| crystal | case | functional | remark | log10 of the equilibrium fractional coverage by the intact molecule, ignoring reactions (250 °C) |
|---|---|---|---|---|
| a-Si3N4 with 4.3 NH2/nm² and 4.3 NH/nm² | tricarbonyl(trimethylenemethane)ruthenium adsorbed on a full inhibitor layer of acetic acid (bound by AcOH + NH2* → C2H3O2* + NH3; 4.3 per nm²), cell footprint 1.16 nm², gas pressure set to 10 Pa | transition-state theory on r2SCAN+rVV10 | not checked against measurements; one patch of a glass that a learned potential made; the slab has a lower form; with estimated vibrations | -8.2 |